Pd2Si (space group Fm-3m), As substituting for Si, 1 in 8 | revTPSS (remark: doubtful: it includes the strain energy of another functional's geometry) | substitution energy: 1.12 eV
CGe5Si2 (space group Cmm2, No. 35), neutral vacant silicon site (Va_{Si}), 32 atoms per supercell, pure elements as reference | MACE-MPA-0 (machine-learned potential) | formation energy: 1.35 eV
Mg2MnPd3 (space group P-3m1, No. 164), (10-10) face, 11.4 Å slab | r2SCAN meta-GGA (remark: not the ground state) | density of states within about 0.2 eV of the Fermi level: 0.377 states/eV per atom
stannite-type CdCu2GeTe4, cadmium-site selenium (Se_{Cd}), 1/4 substitution | HSE06 hybrid DFT | theoretical widest gap near the Fermi level: 0.800 eV | theoretical gap between filled and empty levels: 0.800 eV
Al2CS (space group P-4m2, No. 115), aluminum-site indium (In_{Al}), 1/16 substitution | SG4 | substitution energy: 1.57 eV
Ru2Ta3W (space group Imma, No. 74), (001) face, 20.1 Å slab | DFT (PBEsol) | work function: 4.80 eV
FeNi3 (space group P63/mmc, No. 194), (0001) face, 4.0 Å slab | SCAN+rVV10 | density of states within about 0.2 eV of the Fermi level: 0.796 states/eV per atom | spin polarisation near the Fermi level: -60.24 % | largest spin moment on one atom: 3.215 μB
Fe2O7P2 (space group C2/m, No. 12), (010) face, 12.0 Å slab | optB88-vdW | largest spin moment on one atom: 3.658 μB
fcc H2Pu, neutral vacant hydrogen site (Va_{H}), 24-atom cell, H-rich growth conditions | MACE-MPA-0 (machine-learned potential) (remark: not the ground state) | formation energy: 1.16 eV
BaSi2 (space group P6/mmm, No. 191) | OFR2 | density of states within about 0.4 eV of the Fermi level: 0.554 states/eV per atom
A15 V3Pd (space group Pm-3n) | DFT-LDA | density of states within about 0.4 eV of the Fermi level: 1.364 states/eV per atom
InNa4ScSe8Y2 (space group C2/m, No. 12) | PET-OMat-S (machine-learned potential) | volume: 25.2 Å³/atom
BaPtTe (space group P63/mmc, No. 194), (11-20) face, 9.2 Å slab | HSE06 hybrid DFT | electron affinity: 2.94 eV
Al2As3Ga (space group P63mc, No. 186), (10-10) face, 6.9 Å slab | DFT-LDA | electron affinity: 4.16 eV
CsI4 (space group P21/c), (001) surface, 10.2 Å film | r2SCAN meta-GGA | ionization energy: 5.75 eV
BeMg2SeTe2 (space group Cm, No. 8) | DFT (PBEsol) | formation energy: -0.69 eV/atom
Al3V2 (space group P4132, No. 213) | DFT-LDA | density of states within about 0.4 eV of the Fermi level: 0.982 states/eV per atom
AuCoS2 (space group R-3m, No. 166), (10-10) face, 4.8 Å slab | r2SCAN meta-GGA (remark: doubtful) | net magnetic moment: 0.23 μB/atom
Ta3Zr3GaBi2 (space group P-62m) | WC (remark: doubtful: the cell's symmetry or starting geometry may have kept it from a lower structure) | density of states within about 0.4 eV of the Fermi level: 0.934 states/eV per atom
F2Fe2OSe2Sr2 (space group I4/mmm, No. 139), (100) face, 6.0 Å slab | HSEsol (remark: doubtful: the result may owe much to the strain of another method's geometry) | density of states within about 0.2 eV of the Fermi level: 0.044 states/eV per atom | spin polarisation near the Fermi level: 23.60 %
CaH4O4P2 (space group C2/c, No. 15), neutral vacant oxygen site (Va_{O}) (2-fold site), supercell size: 44 atoms | vdW-DF-C09 | theoretical widest gap near the Fermi level: 3.969 eV | theoretical gap between filled and empty levels: 3.969 eV
Ag2F5H2 (space group Immm, No. 71), (010) face, 7.2 Å slab | DFT (PBEsol) | surface energy: 0.14 J/m2
Cd4S4SeSn (space group Cm, No. 8), neutral vacant sulfur site (Va_{S}) (site 1 of 4), supercell size: 30 atoms | DFT (PBEsol) | mean outward shift of the defect site's first shell of neighbours: -0.185 Å | largest shift of a host atom: 0.609 Å
MnFe3Co (space group Imm2) | MEAM (force field) | shear modulus (Hill average): 51.82 GPa | Young's modulus (Hill average): 141.7 GPa | Poisson's ratio (Hill average): 0.367 | longitudinal speed of sound in a polycrystal: 5.558 km/s | transverse speed of sound in a polycrystal: 2.546 km/s | elastic Debye temperature: 376.4 K